Task: estimate the r2SCAN+rVV10 result for tetragonal AgYTe2 (P-42_1m).
Answer: ρ_calc 6.40 g cm⁻³, ΔE vs. competing phases 2 meV/atom and E_coh per atom 4.21 eV atom⁻¹
Experiment gives AgYTe2 (P-421m) a density of 6.45 g/cm³ (tetragonal, AgGdTe2 type, X-ray).

Q: What does DFT (r2SCAN) give for orthorhombic Rh3ScSr2 (Immm)?
A: The ρ_calc is 6.23 g cm⁻³, the ΔE vs. competing phases is 137 meV/atom, the E_coh per atom is 4.37 eV atom⁻¹ and the N(EF) is 0.45 per eV per atom.

Task: estimate the r2SCAN+rVV10 result for CsCaP (P63/mmc).
Answer: ρ_calc 3.03 g cm⁻³, ΔE vs. competing phases 255 meV/atom and E_coh per atom 2.93 eV atom⁻¹

Q: What does r2SCAN+rVV10 give for orthorhombic RbSi3P3 (Cmc2_1)?
A: The ρ_calc is 2.56 g cm⁻³ and the E_coh per atom is 4.06 eV atom⁻¹.

Task: estimate the DFT (r2SCAN) result for rhombohedral Na2SiTeO6 (R3).
Answer: ρ_calc 4.35 g cm⁻³, ΔE vs. competing phases 24 meV/atom and E_coh per atom 4.59 eV atom⁻¹

Task: estimate the DFT (r2SCAN) result for geikielite (magnesium titanate).
Answer: ρ_calc 3.91 g cm⁻³, ΔE vs. competing phases -20 meV/atom and E_coh per atom 6.22 eV atom⁻¹
Experimentally, MgTiO3 (R-3) has a density of 3.91 g/cm³ (single crystal, synthetic crystals, specific gravity).

Task: estimate the DFT (r2SCAN) result for cubic ZnCuPt2 (Fm-3m).
Answer: ρ_calc 15.73 g cm⁻³, E_coh per atom 4.60 eV atom⁻¹ and N(EF) 0.157 per eV per atom

Task: estimate the DFT (r2SCAN) result for rhombohedral In2CuTlSe4 (R3m).
Answer: ρ_calc 6.74 g cm⁻³ and E_coh per atom 3.18 eV atom⁻¹

Task: estimate the r2SCAN+rVV10 result for monoclinic CuSe2Cl (P2_1/c).
Answer: ρ_calc 4.58 g cm⁻³, ΔE vs. competing phases -24 meV/atom and E_coh per atom 3.09 eV atom⁻¹

Q: What does DFT (r2SCAN) give for cubic PtSrP (P2_13)?
A: The ρ_calc is 7.97 g cm⁻³, the E_coh per atom is 4.88 eV atom⁻¹ and the N(EF) is 0.226 per eV per atom.

Q: What does DFT (r2SCAN) give for rhombohedral MgBH (R-3m)?
A: The ρ_calc is 2.01 g cm⁻³, the E_coh per atom is 3.51 eV atom⁻¹ and the N(EF) is 0.181 per eV per atom.

Q: What does DFT (r2SCAN) give for hexagonal GaAuMg (P-62m)?
A: The ρ_calc is 9.11 g cm⁻³, the ΔE vs. competing phases is -34 meV/atom, the E_coh per atom is 3.10 eV atom⁻¹ and the N(EF) is 0.27 per eV per atom.

Q: What does r2SCAN+rVV10 give for Sr2TiSiO6 (Fm-3m)?
A: The ρ_calc is 5.39 g cm⁻³, the ΔE vs. competing phases is 58 meV/atom and the E_coh per atom is 6.43 eV atom⁻¹.

Q: What does DFT (r2SCAN) give for hexagonal CdBaOSe (P6_3mc)?
A: The ρ_calc is 5.62 g cm⁻³, the ΔE vs. competing phases is -56 meV/atom and the E_coh per atom is 4.00 eV atom⁻¹.

Q: What does DFT (r2SCAN) give for α-molybdenum disilicide (I4/mmm)?
A: The ρ_calc is 6.30 g cm⁻³, the ΔE vs. competing phases is -149 meV/atom, the E_coh per atom is 5.46 eV atom⁻¹ and the N(EF) is 0.07 per eV per atom.
In experiments on it, the density is 6.2 g/cm³ (ceramic, true density).

Task: estimate the DFT (r2SCAN) result for rhombohedral EuBaO2 (R-3m).
Answer: ρ_calc 7.29 g cm⁻³, ΔE vs. competing phases 22 meV/atom, E_coh per atom 5.35 eV atom⁻¹ and N(EF) 0.76 per eV per atom

Q: What does DFT (PBE) give for C15 Ir2Sr?
A: The ρ_calc is 13.50 g cm⁻³, the E_coh per atom is 5.68 eV atom⁻¹ and the N(EF) is 1.25 per eV per atom.

Q: What does r2SCAN+rVV10 give for tetragonal YLiRb2Cl6 (I4/m)?
A: The ρ_calc is 2.97 g cm⁻³, the ΔE vs. competing phases is -1 meV/atom and the E_coh per atom is 4.02 eV atom⁻¹.

Q: What does DFT (r2SCAN) give for orthorhombic RuAcGe2 (Cmcm)?
A: The ρ_calc is 8.96 g cm⁻³, the ΔE vs. competing phases is 2 meV/atom, the E_coh per atom is 5.10 eV atom⁻¹ and the N(EF) is 0.32 per eV per atom.

Q: What does DFT (r2SCAN) give for tetragonal Pd2BaLi2 (I4/mmm)?
A: The ρ_calc is 5.64 g cm⁻³, the ΔE vs. competing phases is 26 meV/atom, the E_coh per atom is 3.09 eV atom⁻¹ and the N(EF) is 0.17 per eV per atom.

Q: What does r2SCAN+rVV10 give for monoclinic barium tellurite (P2_1/m)?
A: The ρ_calc is 5.67 g cm⁻³, the ΔE vs. competing phases is -23 meV/atom and the E_coh per atom is 4.81 eV atom⁻¹.

Q: What does DFT (PBE) give for L12 AlZr3?
A: The ρ_calc is 5.94 g cm⁻³, the ΔE vs. competing phases is -31 meV/atom, the E_coh per atom is 5.81 eV atom⁻¹ and the N(EF) is 0.71 per eV per atom.
When it is measured, the density is 5.971 g/cm³ (X-ray density).

Q: What does DFT (r2SCAN) give for tetragonal Ga5NiLu (P4/mmm)?
A: The ρ_calc is 8.34 g cm⁻³, the ΔE vs. competing phases is -6 meV/atom, the E_coh per atom is 3.77 eV atom⁻¹ and the N(EF) is 0.36 per eV per atom.

Task: estimate the DFT (r2SCAN) result for PbPtS2 (P4bm) (no spin).
Answer: ρ_calc 8.74 g cm⁻³, E_coh per atom 4.11 eV atom⁻¹ and N(EF) 0.024 per eV per atom